Calculated properties

BaLaBr$_5$ (No. 15) | r²SCAN+rVV10 | band centre from the valence band top (filled shells, Br 4p) -1.71 eV
Sr$_2$Pt$_2$Zn (No. 15) | r2SCAN | states at Fermi level with spin-orbit coupling 0.33 per eV per atom
RbGdMgTe3 (Cmcm) | r²SCAN+rVV10 | nearest neighbours (Mg–Te) 2.75 Å | nearest neighbours (Gd–Te) 3.13 Å | nearest neighbours (Rb–Te) 3.66 Å
Ni$_2$CuZn$_9$ (No. 2) | r2SCAN | unscreened plasma energy of free electrons 6.22 eV | least unscreened plasma energy over polarisations 5.89 eV | lowest plasmon 12.97 eV | sunlight absorbed by an opaque piece 31 % | daylight through a 10 nm film 17 % | width of hyperbolic range 0.00 eV